| Compound | Space group | Theory | Result |
|---|---|---|---|
| Rb₃TaPoSe₃ | #160 | r2SCAN+rVV10 shifted to the HSE06 gap | n⊥c (λ = 589 nm) 2.35; refractive index along the c axis at 589 nm 2.44 |
| BaSm₂Ti₃O₁₀ | #63 | r2SCAN | distance between the nearest titanium and oxygen atoms 1.75 Å; distance between the nearest samarium and oxygen atoms 2.37 Å; distance between the nearest barium and oxygen atoms 2.66 Å |